Computed values

Formula, System, Method, "in-plane film stress, averaged over the two in-plane directions (tensile > 0) [GPa]"
"Mg-doped, O-deficient tetragonal ZrO2 (P42/nmc) with Mg on 6.25% of cation sites and compensating vacancies on 3.12% of O sites", "clamped to the polar phase's (111) plane at -2% biaxial strain, in its own lowest orientation, one quasi-random Zr30Mg2O62 cell", r²SCAN+rVV10, -2.6